When Ru2HfIn (Fm-3m, #225) is calculated with r²SCAN, the elastic constant (C11) is 294 GPa, the elastic constant (C12) is 152 GPa and the elastic constant (C44) is 98.8 GPa.
When K3BiSe3 (P213) is calculated with r2SCAN shifted to the HSE06 gap + SOC, the direct absorption at 589 nm is 0.00 per μm and the efficiency of an ideal solar cell 0.5 μm thick by direct absorption is 12.1 %.